First-principles data

Fr3BrF2 (space group Immm, no. 71) by r²SCAN+rVV10 shifted to the HSE06 gap => refractive index at long wavelengths 1.63, electronic permittivity 2.65, refractive index at 589 nm 1.65, birefringence at long wavelengths 0.009, birefringence at 589 nm 0.011, Abbe number 46
CaMgF4 (space group P4/nbm) by r²SCAN shifted to the HSE06 gap => refractive index at long wavelengths 1.43, electronic permittivity 2.03, refractive index at 589 nm 1.43, birefringence at long wavelengths 0.002, birefringence at 589 nm 0.002, Abbe number 110
K3Ca2TaO6 (space group C2/m) by r²SCAN shifted to the HSE06 gap => refractive index at long wavelengths 1.81, electronic permittivity 3.28, refractive index at 589 nm 1.84, birefringence at long wavelengths 0.037, birefringence at 589 nm 0.039, Abbe number 40
Li6AsS5At (space group P1) by r²SCAN shifted to the HSE06 gap => refractive index at long wavelengths 2.06, electronic permittivity 4.23, refractive index at 589 nm 2.14, birefringence at long wavelengths 0.016, birefringence at 589 nm 0.019, onset of direct absorption at 1 per μm 3.36 eV
C11H8N2 (space group Fdd2, no. 43) by r²SCAN+rVV10 shifted to the HSE06 gap => refractive index at long wavelengths 1.87, electronic permittivity 3.48, refractive index at 589 nm 1.94, birefringence at long wavelengths 0.648, birefringence at 589 nm 0.775, Abbe number 14
NASICON-type AgHf2P3O12 by r²SCAN shifted to the HSE06 gap => refractive index at long wavelengths 1.67, electronic permittivity 2.80, refractive index at 589 nm 1.69, birefringence at long wavelengths 0.027, birefringence at 589 nm 0.029, Abbe number 59
CuRb4F7 (space group C2/m, no. 12) by r²SCAN shifted to the HSE06 gap => refractive index at long wavelengths 1.55, electronic permittivity 2.39, refractive index at 589 nm 1.66, birefringence at long wavelengths 0.107, birefringence at 589 nm 0.219, onset of direct absorption at 1 per μm 2.29 eV
SmNd2K3Se6 (space group C2/m, no. 12) by r²SCAN+rVV10 shifted to the HSE06 gap => refractive index at long wavelengths 2.29, electronic permittivity 5.26, refractive index at 589 nm 2.45, birefringence at long wavelengths 0.138, birefringence at 589 nm 0.193, Abbe number 9.7
NpSc2Cs2Te6 (space group C2/m, no. 12) by r²SCAN+rVV10 shifted to the HSE06 gap => refractive index at long wavelengths 2.66, electronic permittivity 7.09, refractive index at 589 nm 2.97, birefringence at long wavelengths 0.359, birefringence at 589 nm 0.578, onset of direct absorption at 1 per μm 1.61 eV
MoBaF5 (space group C2/c, no. 15) by r²SCAN+U shifted to the HSE06 gap => refractive index at long wavelengths 1.51, electronic permittivity 2.28, refractive index at 589 nm 1.52, birefringence at long wavelengths 0.026, birefringence at 589 nm 0.027, Abbe number 55
RuCdLi2F8 (space group Cmmm, no. 65) by r²SCAN shifted to the HSE06 gap => refractive index at long wavelengths 1.58, electronic permittivity 2.51, refractive index at 589 nm 1.60, birefringence at long wavelengths 0.093, birefringence at 589 nm 0.102, Abbe number 44
Ag2CsAsO4 (space group I-42m, no. 121) by r²SCAN shifted to the HSE06 gap => refractive index at long wavelengths 1.89, electronic permittivity 3.58, refractive index at 589 nm 1.94, birefringence at long wavelengths 0.031, birefringence at 589 nm 0.035, onset of direct absorption at 1 per μm 3.21 eV
Ca4LiB3N6 (space group Im-3m, no. 229) by r²SCAN shifted to the HSE06 gap => refractive index at long wavelengths 2.03, electronic permittivity 4.11, refractive index at 589 nm 2.09, Abbe number 25, onset of direct absorption at 1 per μm 4.54 eV, calculated onset above band gap 1.20 eV
C7H8N2OS2 (space group P-1, no. 2) by r²SCAN+rVV10 shifted to the HSE06 gap => refractive index at long wavelengths 2.03, electronic permittivity 4.14, refractive index at 589 nm 2.26, birefringence at long wavelengths 0.898, birefringence at 589 nm 1.340, onset of direct absorption at 1 per μm 2.91 eV
SnCsS3 (space group P-1, no. 2) by r²SCAN+rVV10 shifted to the HSE06 gap => refractive index at long wavelengths 2.20, electronic permittivity 4.86, refractive index at 589 nm 2.33, birefringence at long wavelengths 0.254, birefringence at 589 nm 0.324, Abbe number 12
alpha-AlNa3F6 by r²SCAN shifted to the HSE06 gap => refractive index at long wavelengths 1.34, electronic permittivity 1.80, refractive index at 589 nm 1.34, birefringence at long wavelengths 0.001, birefringence at 589 nm 0.001, Abbe number 130 [lab value: refractive index = 1.33 (visible spectrum), size of the birefringence = 0.001 (cryolite, single crystal, at 589 nm)]
GaSiTe3 (space group C2/m, no. 12) by r²SCAN+rVV10 shifted to the HSE06 gap => refractive index at long wavelengths 3.19, electronic permittivity 10.2, refractive index at 589 nm 3.72, birefringence at long wavelengths 0.356, birefringence at 589 nm 0.579, onset of direct absorption at 1 per μm 1.58 eV
BiK3S3 (space group P213, no. 198) by r²SCAN shifted to the HSE06 gap with spin–orbit coupling => refractive index at long wavelengths 2.13, electronic permittivity 4.52, refractive index at 589 nm 2.28, Abbe number 7.9, onset of direct absorption at 1 per μm 3.04 eV, calculated onset above band gap 0.01 eV
PuYK2Te4 (space group P2/m, no. 10) by r²SCAN+rVV10 shifted to the HSE06 gap => refractive index at long wavelengths 2.40, electronic permittivity 5.77, refractive index at 589 nm 2.63, birefringence at long wavelengths 0.194, birefringence at 589 nm 0.328, onset of direct absorption at 1 per μm 2.46 eV
NpLa2Li3Se6 (space group C2/m, no. 12) by r²SCAN+rVV10 shifted to the HSE06 gap => refractive index at long wavelengths 2.51, electronic permittivity 6.28, refractive index at 589 nm 2.86, birefringence at long wavelengths 0.187, birefringence at 589 nm 0.476, onset of direct absorption at 1 per μm 2.10 eV
PtNaF5 (space group C2/c, no. 15) by r²SCAN shifted to the HSE06 gap => refractive index at long wavelengths 1.64, electronic permittivity 2.69, refractive index at 589 nm 1.68, birefringence at long wavelengths 0.073, birefringence at 589 nm 0.117, onset of direct absorption at 1 per μm 3.22 eV
PtRb2S2 (space group Cmc21, no. 36) by r²SCAN+rVV10 shifted to the HSE06 gap => refractive index at long wavelengths 2.23, electronic permittivity 4.97, refractive index at 589 nm 2.36, birefringence at long wavelengths 0.453, birefringence at 589 nm 0.576, onset of direct absorption at 1 per μm 3.04 eV
GdFrTe2 (space group R-3m, no. 166) by r²SCAN+rVV10 shifted to the HSE06 gap => refractive index at long wavelengths 2.51, electronic permittivity 6.30, refractive index at 589 nm 2.87, birefringence at long wavelengths 0.092, birefringence at 589 nm 0.230, onset of direct absorption at 1 per μm 2.39 eV
Co2MnFe3P6O24 (space group R3, no. 146) by r²SCAN+U shifted to the HSE06 gap => refractive index at long wavelengths 2.00, electronic permittivity 3.99, refractive index at 589 nm 1.97, birefringence at long wavelengths 0.051, birefringence at 589 nm 0.270, onset of direct absorption at 1 per μm 1.69 eV
SnSc2Tl2S6 (space group C2/m, no. 12) by r²SCAN+rVV10 shifted to the HSE06 gap => refractive index at long wavelengths 2.67, electronic permittivity 7.13, refractive index at 589 nm 2.99, birefringence at long wavelengths 0.046, birefringence at 589 nm 0.069, onset of direct absorption at 1 per μm 2.12 eV
RuBiF6 (space group R-3, no. 148) by r²SCAN shifted to the HSE06 gap => refractive index at long wavelengths 1.72, electronic permittivity 2.96, refractive index at 589 nm 1.75, birefringence at long wavelengths 0.021, birefringence at 589 nm 0.025, onset of direct absorption at 1 per μm 3.11 eV
CaSr4H10 (space group R-3m, no. 166) by r²SCAN shifted to the HSE06 gap => refractive index at long wavelengths 1.80, electronic permittivity 3.22, refractive index at 589 nm 1.85, birefringence at long wavelengths 0.001, birefringence at 589 nm 0.002, onset of direct absorption at 1 per μm 4.06 eV
AuKS3 (space group C2/c, no. 15) by r²SCAN+rVV10 shifted to the HSE06 gap => refractive index at long wavelengths 2.33, electronic permittivity 5.41, refractive index at 589 nm 2.50, birefringence at long wavelengths 0.457, birefringence at 589 nm 0.581, Abbe number 8.6
VAgCs2Br6 (space group Fm-3m, no. 225) by r²SCAN+U+rVV10 shifted to the HSE06 gap => refractive index at long wavelengths 2.01, electronic permittivity 4.04, refractive index at 589 nm 2.12, onset of direct absorption at 1 per μm 2.53 eV, calculated onset above band gap 0.02 eV, onset of direct absorption at 10 per μm 3.47 eV
CeK2Sb2S6 (space group C2/m, no. 12) by r²SCAN+rVV10 shifted to the HSE06 gap => refractive index at long wavelengths 2.66, electronic permittivity 7.05, refractive index at 589 nm 3.19, birefringence at long wavelengths 0.487, birefringence at 589 nm 1.049, onset of direct absorption at 1 per μm 1.87 eV
Tl3Fr2Cl5 (space group C2/m, no. 12) by r²SCAN+rVV10 shifted to the HSE06 gap => refractive index at long wavelengths 1.86, electronic permittivity 3.48, refractive index at 589 nm 1.92, birefringence at long wavelengths 0.047, birefringence at 589 nm 0.053, Abbe number 22
Sr2SnGeSe4 (space group P2/m) by r²SCAN+rVV10 shifted to the HSE06 gap => refractive index at long wavelengths 2.96, electronic permittivity 8.75, refractive index at 589 nm 3.43, birefringence at long wavelengths 0.118, birefringence at 589 nm 0.233, onset of direct absorption at 1 per μm 2.04 eV